* amorphous In-Ga-Zn oxide (In:Ga:Zn = 2:1:3), O atom (bonded to 2 In and 2 Zn; 3.63 Å from the defect) at an O vacancy (charge +2; the missing O was bonded to 1 In, 1 Ga and 2 Zn; nearest metals Zn at 2.1 Å, Zn at 2.2 Å, In at 2.4 Å, Ga at 2.5 Å and In at 3.0 Å): LAK on r²SCAN geometries (remark: such values missed their lab check; a learned potential made the glass) quadrupole coupling C_Q of ¹⁷O -3.03 MHz
* BuNH2 adsorbed on bare W(110), coverage 0.88 × 10¹⁴ cm⁻², molecular state: vdW-DF2 (remark: the same calculation in r2SCAN+rVV10 missed its lab check) adsorption energy (negative if bound) -1.19 eV
* CHCH2CH2C* on Ir(211): RPBE//rev-vdW-DF2 (remark: the same calculation in rev-vdW-DF2 missed its lab check) formation energy (against CH4(g) and H2(g)) 3.79 eV
* adsorbate-free Ru(0001), C atom (bonded to 3 H and C) of intact adsorbed acetic acid, adsorbate coverage of 0.99 per nm²: RPBE ΔSCF on r²SCAN+rVV10 geometries (remark: not checked against measurements; the hole is probably overscreened in this small cell; a charge-transfer final state, so the main line may lie higher) core-level C 1s binding-energy shift (relative to C bonded to 3 H and C in gaseous AcOH, after adding the adsorbate-free surface's work function) -0.72 eV